Calculations on CuPt-ordered Ga2PAs (R3m) (+1.5% biaxial strain in the (0001) plane) with HSE06@PBE yield a calculated E_g (direct) of 1.252 eV. In experiments on GaP0.5As0.5 (alloy, F-43m), the smallest direct gap is 2.04 eV (polycrystal, 1e+17 carriers per cm³, 300 K, electroreflectance).

With HSE06@PBE, we obtain for Rb2PdF6 (Fm-3m) ((001) biaxial strain, ε = -2%) a calculated E_g (direct) of 4.442 eV.